Simulation summary

With HISS, we obtain for oxygen vacancy with incorporated nitrogen near the interface between amorphous SiO₂ and the amorphous InGaZnO₄ beneath it (3.3 Å into the amorphous InGaZnO4 from interface 1) (remark: one site in one model; a metastable level in HSE06; the glass itself may hold the carrier; the passivant doesn't stay bonded at the defect; includes a wider rearrangement of the stack; an unsure charge correction; its depth differs with its charge; the same calculation in HSE06 missed its lab check) a +4/+3 CTL referenced to the VBM of amorphous InGaZnO₄ of 3.08 eV.